First-principles data

Mo in No. 229, periodically ordered alloy containing 1 Au_Mo per 16 Mo lattice sites, neutral Mo15Au supercell, space group Pm-3m by RPBE → mean lattice parameter ⟨a⟩ (host-cell basis) 3.185 Å
Ru in No. 194, periodically ordered alloy containing 1 Se_Ru per 16 Ru lattice sites, neutral Ru15Se cell of symmetry Pm by DFT (r2SCAN) → mean lattice parameter ⟨a⟩ (host-cell basis) 2.708 Å, average lattice parameter c referred to the host unit cell 4.308 Å